Computed values

We ran HSE on the (001) surface of Co4Ni5 in I4/mmm (6.9 Å film) (remark: doubtful: it includes the strain energy of another functional's geometry) and found that its γ_surf is 1.56 J/m^2.
When the (11-20) rhombohedral In2Al3P3Sb2 surface in R3m (6.2 Å film) is calculated with r2SCAN+D4 (remark: doubtful: it includes the strain energy of another functional's geometry), the γ_surf is 0.72 J/m^2.
We ran HSE on RbKSb2S4 in C2 and found that its a is 8.978 Å, its unit cell dimension b is 9.748 Å, its length of lattice vector c is 6.895 Å, its ρ is 3.192 g/cm^3, its average distance from each atom to its closest neighbor is 2.649 Å and its β angle of the conventional unit cell is 121.2 °.
We ran HSE on the (0 0 1) orthorhombic Cs2PdH2 surface in Pnnm (16.3 Å film) and found that its calculated energy band gap is 2.29 eV.
We ran HSE03 on the (001) surface of Ca2ScO3 in Immm (19.7 Å film) and found that its D(E) averaged from about 0.2 eV below to about 0.2 eV above E_F is 0.261 states/eV per atom.
When a (010)-oriented film of Sc3Ta2NbC6 (about 14 Å thick ({11-20} on the underlying hexagonal axes), with Y for the outermost Sc) is calculated with HSE, the calculated energy band gap is 0.00 eV.
When the (110) surface of V4Ru3Co in P4/mmm (4.2 Å film) is calculated with GGA-PBEsol, the WF is 4.66 eV.
We ran r²SCAN on the neutral sulfur vacancy (V_S) in a sheet of In2S2Se (35-atom cell) (remark: doubtful) and found that its WF is 5.17 eV.
When N substituting for O (site 2 of 9) in US2O9 in P-1 (5.56% N) is calculated with r²SCAN, the calculated HOMO-LUMO gap is 1.690 eV.
We ran r²SCAN on tetragonal Ba2ScTaO6 in P4/mmm and found that its a is 4.102 Å, its length of lattice vector c is 8.327 Å, its ρ is 7.070 g/cm^3, its average distance from each atom to its closest neighbor is 2.170 Å and its mean bond length at the Ta site for 6-fold coordination is 2.016 Å.
When monoclinic Y2I3 in C2/m is calculated with r2SCAN+D3(BJ), the a is 18.74 Å, the unit cell dimension b is 4.069 Å and the length of lattice vector c is 10.92 Å.
We ran M06-SX on monoclinic Sc4Si2TeSe in P2/m and found that its calculated energy band gap is 0.00 eV.